* Ac3Bi2Te (Immm): r2SCAN+rVV10 N(EF) including spin-orbit coupling 0.34 per eV per atom
* La4FeBi2 (I4/mmm): r2SCAN+rVV10 N(EF) including spin-orbit coupling 0.69 per eV per atom